First-principles data

gaseous RuF4 by r2SCAN-D4//PBE0-D3(BJ) → triplet energy relative to the quintet 68.3 kJ/mol, energy of the singlet relative to the quintet 96.7 kJ/mol